Task: estimate the r²SCAN+rVV10 result for tricarbonyl(trimethylenemethane)ruthenium adsorbed on a full inhibitor layer of (dimethylamino)trimethylsilane (bound by SiMe3(NMe2) → SiC3H9* + C2H6N*; 0.7 per nm²) on dried a-SiO₂ substrate with strained Si exposed at the surface and free OH at 1.4 groups/nm² (slab cell with a surface area of 1.45 nm²) (remark: one patch of a glass that a learned potential made; the slab has a lower form).
Answer: shortest distance from the molecule's H to the surface's Si 2.91 Å, height of the precursor's Ru above the undisturbed layer's top heavy atom -1.0 Å and net Bader charge of the adsorbed molecule -0.01 e